DFT results

Crystal; Space group; Case; Functional; Remark; Result
GaAs; -; (Se_As + V_Ga) complex, charge 0, spin 1, about Cs symmetry, nucleus: Ga with 4 As at 2.46 to 2.48 Å, 4.52 Å from the atom with the most spin, mean of 2 alike; PBEsol on HSE06 geometries; the ground state is unsure; atomic spin population (Voronoi partitioning) 0.025 electrons
InGaZnO4 (amorphous); -; "O atom (bonded to 2 In, 1 Ga and 1 Zn; 2.65 Å from the defect) at an O vacancy holding one H (charge -1; as H on metal; the missing O was bonded to 1 Ga and 3 Zn; nearest metals Zn at 1.6 Å, Zn at 1.8 Å, Ga at 1.9 Å, Zn at 2.0 Å and In at 3.4 Å)"; HSE06 on r2SCAN geometries; "such values missed their lab check; a learned potential made the glass; metals trap two of the electrons, and in HSE06 such forms are almost never as stable as charge +1"; C_Q(¹⁷O) 1.70 MHz
ferroelectric orthorhombic HfO2; -; (N_O + Y_Hf) complex, ground-state configuration in each charge state; DD-r2SCAN; not checked against measurements; "lowest principal value of the force dipole tensor at defect charge q = 0 (positive when it dilates the crystal) 5.4 eV; median of the three elastic dipole tensor eigenvalues for the defect with charge 0 (positive when the crystal tends to expand) 17.6 eV; largest eigenvalue of the defect force-dipole tensor at charge 0 (positive when the defect expands the lattice) 24.1 eV"
InP; -; Ge_P, charge 0, spin 1/2, about C1 symmetry, nucleus: In with 3 P at 2.54 to 2.57 Å and 1 Ge at 2.70 Å, 2.7 Å from the atom with the most spin; r2SCAN on HSE06 geometries; sensitive to the k-mesh; atomic spin population (Voronoi partitioning) 0.087 electrons
CoSi; P213; free-standing 0.66 nm thick (100) film, 12 atomic layers, both faces Co/Si-terminated and cut 0.87 Å above the next Co/Si layer, with 5.2 Cl atoms/nm² adsorbed in an ordered layer on the top face, 300 K, current along the more conductive in-plane <100> axis; DFT-r2SCAN; "not checked against measurements; a lower magnetic state may have been missed; magnetic here, unlike the bulk, perhaps spuriously; functionals differ widely on its moments; very sensitive to the Fermi level"; "ballistic Landauer conductance per width 1.57 G₀/nm; specific ballistic conductance G_b/A 0.184 ×10¹⁵ S/m²; ballistic G/A as a fraction of the bulk value 2.81; σ/σ_bulk in the constant relaxation time approximation with τ = τ_bulk 3.14; majority-spin fraction of the ballistic conductance 65 %; fraction of the adsorbate-free film's ballistic conductance along the same lattice direction 0.454"
β-Si3N4(0001) functionalized with NH2 at 6.0/nm² and NH at 6.0/nm²; -; "band of the antisymmetric N-H stretch of NH2 bonded to Mo (mixed with the antisymmetric N-H stretch of weakly hydrogen-bonded NH2 bonded to Si; one mode per cell) at the reacting site after the step N-MoF5* + NH3 → N-MoF4(NH2)* + HF (earlier: MoF6 binds at N-H and loses F as HF; one surface proton had also moved), cell area 1.5 nm²"; DFT-PBEsol; "not checked against measurements; the product may have lower forms; rough, from few k-points"; IR band intensity per simulation cell (sum over both field directions parallel to the surface) 17 km/mol
bare Ir(111) substrate; -; ordered monolayer of the phosphonic acid C12H27O3P (R-PO(OH)2 → RPO3* + H2, R = dodecyl), 3.93 × 10¹⁴ molecules/cm², 1 per cell; rev-vdW-DF2; -; "number of tail bonds in the gauche conformation 0 per cell; mean number of surface anchoring bonds 3 per molecule; average adsorbate–substrate bond length d(O–Ir) 2.07 Å"
tetragonal PbTiO3; -; N_i, under the most favourable growth conditions for the dopant, Δμ_N = -1.03 eV relative to the elemental phase; r2SCAN with HSE06 band edges; "a lower state may be missing; not checked against measurements"; E_f(q = +5, E_F = E_VBM) 2.29 eV
abstraction Rh(EtCp)(CO)2(g) + CH3(g) → Rh(cyclo[C(CHCH3)CHCHCHCH])(CO)2(g) + CH4(g); -; -; PW6B95-D3(BJ)//ωB97X-D3(BJ); the same calculation in ωB97M-V missed its lab check on activation energies; 298 K activation enthalpy for the doublet channel measured from the separated-reactant asymptote 25.3 kJ mol⁻¹
ordered Hf0.5Zr0.5O2; Pc; (Ti_Hf + H_i) complex, polar orthorhombic phase, Hf and Zr in alternate (001) planes, charge -3, spin 1, about C1 symmetry, nucleus: O with 2 Zr at 2.05 to 2.33 Å, 1 H at 2.15 Å, 1 Hf at 2.17 Å and 1 Ti at 2.26 Å, 2.26 Å from the atom with the most spin; PBEsol on HSE06 geometries; -; "¹⁷O A_iso 2.17 MHz; uniaxial hyperfine constant b of the oxygen-17 nucleus (A∥ = a + 2b) -0.57 MHz; electric quadrupole interaction constant eQV_zz/h of O-17 0.81 MHz; atomic spin population (Voronoi partitioning) 0.024 electrons"
amorphous multicomponent oxide with In, Ga and Zn cations in a mole ratio of 1:4:1; -; "Ga atom (bonded to 4 O; 3.65 Å from the defect) at interstitial H (charge +1; as a hydroxyl; nearest metals Ga at 2.4 Å, Ga at 2.4 Å, Ga at 2.7 Å, In at 3.1 Å and Ga at 3.1 Å)"; DFT-r2SCAN; "such values missed their lab check; a learned potential made the glass"; "⁷¹Ga quadrupolar coupling constant C_Q 17.2 MHz; η (EFG) 0.88"
amorphous multicomponent oxide with In, Ga and Zn cations in a mole ratio of 5:1:3; -; "O atom (neighbours Ga at 1.86 Å (which has 4 O), Zn at 1.99 Å (3 O), Zn at 2.13 Å (4 O), In at 2.20 Å (5 O); 2.46 Å from the defect) at an O vacancy holding one H (charge 0; as H on metal; the missing O was bonded to 2 In and 2 Zn; nearest metals Zn at 2.0 Å, In at 2.1 Å, In at 2.1 Å, Zn at 3.2 Å and Zn at 3.5 Å)"; HSE06 on r2SCAN geometries; "not checked against measurements; a learned potential made the glass; it may ionize in a larger cell; this form is never the stable one in HSE06"; "contact hyperfine parameter for O-17 -48.2 MHz; ¹⁷O hyperfine tensor eigenvalue closest to zero -39.3 MHz; oxygen-17 principal hyperfine parameter A of intermediate magnitude -40.0 MHz; ¹⁷O hyperfine principal value (largest in magnitude) -65.4 MHz"
α-cristobalite SiO2(101) with 4.9 single silanols per nm²; -; "reaction O-Ti(C5H5)(NMe2)2* + O3 → O-Ti(NMe2)2(C5H5O3)* (oxidant's insertion; following O-H* + TiCp(NMe2)3 → O-Ti(C5H5)(NMe2)2* + HNMe2; the grafted Ti is bonded to one O of the surface), 1.63 nm² cell"; r2SCAN+rVV10; -; "ZPE correction to the apparent activation barrier, measured from the separated reactants 0.03 eV; difference in zero-point energy between the product and the separated reactants (product minus reactants) 0.12 eV"
amorphous In-Zn oxide (In:Zn = 2:1); -; "In atom (bonded to 5 O and 1 H; to 4 O without the defect; 1.89 Å from the defect) at an O vacancy holding two H (charge 0; as two H on metals; the missing O was bonded to 2 In and 2 Zn; nearest metals Zn at 2.1 Å, In at 2.3 Å, In at 2.5 Å, In at 3.0 Å and Zn at 3.3 Å)"; HSE06 on r2SCAN geometries; "such values missed their lab check, which had only other elements; a learned potential made the glass; includes a lasting rearrangement of the glass"; ¹¹⁵In C_Q -189 MHz
TiSi2; Cmcm; dissolved Pd, rich limits set by the pure elements or spontaneous vacancies, ignoring other compounds; RPBE on r2SCAN geometries; the same calculation in r2SCAN missed its lab check; "activation energy for Ti-vacancy-mediated diffusion at equilibrium under Ti-rich conditions, referenced to the most stable site 9.59 eV; equilibrium activation energy for diffusion by the Si vacancy mechanism, relative to its most stable site (Ti-rich limit) 1.26 eV; equilibrium activation energy for diffusion by the Ti vacancy mechanism, relative to its most stable site (Si-rich limit) 6.15 eV; activation energy for Si-vacancy-mediated diffusion at equilibrium under Si-rich conditions, referenced to the most stable site 1.95 eV"
SiH(NMe2)3 adsorbed on Si(100)-(2×1), with one F on each dimer atom; -; adsorbed as the whole molecule, 0.85 per square nanometre; r2SCAN+rVV10; -; "net charge of the adsorbed species by Bader partitioning 0.13 e; change in vacuum level on adsorption -0.63 eV"
amorphous In-Ga-Zn oxide (In:Ga:Zn = 1:2:1); -; "O atom (bonded to 1 In and 2 Ga; 3.49 Å from the defect) at an O vacancy (charge 0; the missing O was bonded to 1 In, 1 Ga and 1 Zn; nearest metals Ga at 1.7 Å, Zn at 1.7 Å, In at 2.9 Å, Ga at 3.1 Å and Ga at 3.2 Å)"; DFT-r2SCAN; "such values missed their lab check; a learned potential made the glass; includes a lasting rearrangement of the glass; the sign means little, as η is near 1"; "C_Q(¹⁷O) -3.97 MHz; η (EFG) 0.94"
CdTe; -; (F_Te + V_Cd) complex, defect charge of +1; DFT-r2SCAN; such values missed their lab check, which had only other elements; "average change in tellurium 3d binding energy from its perfect-crystal value for 2 atoms 5.2 Å from the defect center (initial-state approximation) 0.18 eV; average change in cadmium 3d binding energy from its perfect-crystal value for 2 atoms 5.4 Å from the defect center (initial-state approximation) 0.59 eV; initial-state shift in Te 3d core-electron binding energy (ΔCEBE) from its perfect-crystal value, for a single atom 5.4 Å from the defect center 0.35 eV; initial-state shift in Cd 3d core-electron binding energy (ΔCEBE) from its perfect-crystal value, for a single atom 6.2 Å from the defect center -0.05 eV; average change in cadmium 3d binding energy from its perfect-crystal value for 2 atoms 6.5 Å from the defect center (initial-state approximation) 0.17 eV"
a-GaZnO (Ga:Zn = 2:1); -; "O atom (bonded to 3 Ga; 2.79 Å from the defect) at interstitial H (charge -1; as H on metal; nearest metals Ga at 1.6 Å, Ga at 2.5 Å, Ga at 2.9 Å, Ga at 3.0 Å and Ga at 3.2 Å)"; DFT-r2SCAN; "not checked against measurements; a learned potential made the glass; usually not the lowest form at this charge; without the cell's charged background, about 0.2 eV higher per unit of positive charge; with the core hole its sign may differ"; "O 1s BE shift (initial state only) vs. mean O BE of the defect-free film 0.74 eV; O 1s binding energy shift in the initial-state approximation, relative to the same atom without the defect -0.08 eV"
MoF6(a) → MoF5(a) + F(a) on the Mo(110) surface with a preadsorbed oxygen density of 10.7 atoms/nm²; -; surface cell area 1.12 nm²; rev-vdW-DF2; "this method missed its lab check on clean surfaces' barriers; the layer has a lower arrangement that the search missed; the layer rearranges into a higher form than its reference, and a lower one may exist; the clean surface's value is doubtful"; change in transition-state energy from the clean surface, with both energies relative to the gas 0.90 eV
zircon (ZrSiO4); -; V_Zr, overall spin moment 1 μB when the defect charge is -3, 0 μB when it is -4; HISS; one charge is never the lowest (negative U); "configuration-coordinate difference ΔQ between the q = -3 and q = -4 equilibrium geometries 2.20 amu^½ Å; ΔR_max between charge states -3 and -4 0.20 Å"
the reaction MoCl5* + SiH3* → MoCl4* + SiH3Cl* on Si-terminated Mo5Si3(110); -; -; RPBE//rev-vdW-DF2; "a much lower path may exist; only an estimate, as no saddle converged; further bonds break past the saddle"; activation barrier from reactants adsorbed at infinite separation 2.48 eV
AlN; -; Be_Al, C3v-symmetric defect, net charge 0; DFT-r2SCAN; -; "average distance between the defect Be atom and 3 neighboring N atoms 1.725 Å; total spin moment m_spin 1 μB"
NbN; P-6m2; vacancy-assisted titanium migration, on the Nb sublattice, in a pair with one Nb vacancy; RPBE on r2SCAN geometries; "not checked against measurements; activation energies built on it missed their lab check"; "migration energy in the (001) plane 2.79 eV; upper bound on the 3D migration barrier 3.22 eV; peak energy of the highest impurity–vacancy exchange step, measured from the most strongly bound impurity–vacancy pair 2.22 eV"
amorphous multicomponent oxide with In, Ga and Zn cations in a mole ratio of 2:1:3; -; O atom (bonded to 1 Ga and 2 Zn at 1.82 to 1.93 Å), non-defective cell, melt-quench realization 5; r2SCAN with semicore states; "such values missed their lab check; a learned potential made the glass"; C_Q(¹⁷O) 4.82 MHz
product complex of the gas-phase ligand exchange Ta((CH3)3CN)(N(CH3)2)3 + Al(CH3)3 → Ta((CH3)3CN)(N(CH3)2)2(CH3) + Al(N(CH3)2)(CH3)2; -; total electron spin 0; ωB97X-D3(BJ); -; "tantalum–nitrogen distance for the bond that the reaction cleaves 2.27 Å; Mayer bond order of the Ta–N bond broken in the reaction 0.51; aluminum–carbon distance for the bond that the reaction cleaves 4.67 Å; Mayer bond order of the Al–C bond broken in the reaction 0.00; d(Ta–C) for the bond formed by the reaction 2.22 Å; tantalum-carbon bond order from Mayer analysis for the bond that the reaction forms 1.08"
diamond (C); -; Bi_C, 1 × 10²⁰ cm⁻³ neutral defects, each with 1 unpaired spin; HSE06 (partly with r2SCAN force constants) + T-matrix and Boltzmann transport; "the same calculation in r2SCAN missed its lab check; leaves out scattering by the defect's spin or reorientation; from a small supercell, whose images affect the defect strongly"; "average phonon-defect scattering rate at 4 THz due to the mass difference only 39 ns⁻¹; average phonon-defect scattering rate at 6 THz due to the mass difference only 1600 ns⁻¹; average phonon-defect scattering rate at 8 THz due to the mass difference only 200 ns⁻¹; average phonon-defect scattering rate at 12 THz due to the mass difference only 73 ns⁻¹; average phonon-defect scattering rate at 16 THz due to the mass difference only 54 ns⁻¹; average phonon-defect scattering rate at 24 THz due to the mass difference only 75 ns⁻¹"
ScAl; Pm-3m; vacancy-assisted osmium migration, on the Al sublattice, in a pair with one Al vacancy; PBEsol on r2SCAN geometries; "not checked against measurements; activation energies built on it missed their lab check"; "E_m (3D) 2.88 eV; peak energy of the highest impurity–vacancy exchange step, measured from the most strongly bound impurity–vacancy pair 2.88 eV"
hydroxylated cubic bixbyite In2O3(111) (3.4 bridging OH/nm²); -; "Sn atom (in C6H18N3Sn; bonded to 3 N, and to O of the surface) of the adsorbed product of the step O-H* + Sn(NMe2)4 → O-Sn(NMe2)3* + HNMe2, adsorbed at an areal density of 0.56/nm²"; HSE06 ΔSCF on r2SCAN+rVV10 geometries; "its lab check passed, but had no case like this; its calibration, in a metal, may not carry over; the product may have lower forms"; Sn 3d5/2 binding energy (referenced to the vacuum level of the adsorbate-free surface, calibrated to one measured line) 491.13 eV
RhH(CO)4(a) → Rh(CO)4(a) + H(a) on the Rh(111) surface with a preadsorbed oxygen density of 7.9 atoms/nm²; -; surface cell area 1.01 nm²; r2SCAN+rVV10//rev-vdW-DF2; "the same calculation in rev-vdW-DF2 missed its lab check on clean surfaces' barriers; the layer rearranges into a higher form than its reference, and a lower one may exist; the search may have missed a lower arrangement of the layer; the saddle is mainly another motion than the bond's breaking; the slab's lower magnetic state isn't used; it binds differently on the clean surface; the clean surface's value is doubtful"; change in transition-state energy from the clean surface, with both energies relative to the gas 2.13 eV
a-InZnO (In:Zn = 1:5); -; "Zn atom (bonded to 4 O; 3.51 Å from the defect) at an O vacancy (charge +2; the missing O was bonded to 1 In and 3 Zn; nearest metals Zn at 2.0 Å, Zn at 2.2 Å, Zn at 2.5 Å, In at 2.6 Å and In at 3.3 Å)"; HSE06 on r2SCAN geometries; "such values missed their lab check; a learned potential made the glass"; ⁶⁷Zn C_Q 36.2 MHz
interfacial diffusion of Mo at the Rh(111)/α-quartz SiO2(0001) coincidence interface with O termination; -; 13:4 coincidence cell, rotation angle 13.9°, SiO2 strained by -1.5% and -1.5%; RPBE; "the same calculation in r2SCAN missed its lab check; an idealized interface; metastable, as the host can rebuild around the defect; not relaxed in its magnetic state"; energy of the segregated solute minus that at its most stable site in bulk Rh -1.30 eV